First-principles data

Crystal & Space group & Method & Result \\
\hline
PtNi2Ge3 & P4/mmm & DFT (r2SCAN) & calculated density 10.71 g cm⁻³; ⟨d$_{NN}$⟩ 2.582 Å; lattice parameter a 2.990 Å; unit cell dimension c 9.199 Å; average Ge-site bond length (first coordination sphere) 2.755 Å \\
LuRhF6 & R-3 & DFT (PBEsol) & calculated density 5.442 g cm⁻³; ⟨d$_{NN}$⟩ 1.988 Å; unit cell dimension c 14.20 Å; Lu-site bond length averaged over the 6 nearest neighbours 2.127 Å \\
BaSrPd$_{2}$Ge$_{6}$ & Amm2 & DFT (PBEsol) & calculated density 7.013 g cm⁻³; ⟨d$_{NN}$⟩ 2.671 Å; lattice parameter a 6.362 Å; lattice parameter b 6.368 Å; unit cell dimension c 10.21 Å; average distance from Ba to its 17 nearest neighbors 3.433 Å \\
Nb$_{3}$RuCN$_{2}$ & Immm & DFT (r2SCAN) & calculated density 8.484 g cm⁻³; ⟨d$_{NN}$⟩ 2.126 Å; lattice parameter a 4.358 Å; lattice parameter b 4.368 Å; unit cell dimension c 8.632 Å; Ru-site bond length averaged over the 4 nearest neighbours 2.172 Å \\
HfMo$_{3}$C$_{2}$N$_{2}$ & P3m1 & DFT (r2SCAN) & calculated density 10.03 g cm⁻³; ⟨d$_{NN}$⟩ 2.194 Å; lattice parameter a 2.940 Å; unit cell dimension c 11.47 Å; Mo-site bond length averaged over the 6 nearest neighbours 2.198 Å \\
In$_{2}$AlGaTe$_{4}$ & P1 & DFT (PBEsol) & calculated density 5.840 g cm⁻³; ⟨d$_{NN}$⟩ 2.786 Å; lattice parameter a 6.765 Å; lattice parameter b 6.786 Å; unit cell dimension c 6.828 Å; Te-site bond length averaged over the 2 nearest neighbours 2.642 Å \\
Cd$_{6}$S$_{4}$SeTe & P3m1 & DFT (r2SCAN) & calculated density 5.087 g cm⁻³; ⟨d$_{NN}$⟩ 2.576 Å; lattice parameter a 4.264 Å; unit cell dimension c 20.93 Å; Cd-site bond length averaged over the 4 nearest neighbours 2.616 Å \\
SrCu2P & I-4m2 & DFT (r2SCAN) & calculated density 5.175 g cm⁻³; ⟨d$_{NN}$⟩ 2.491 Å; lattice parameter a 4.158 Å; unit cell dimension c 9.121 Å; Cu-site bond length averaged over the 2 nearest neighbours 2.293 Å \\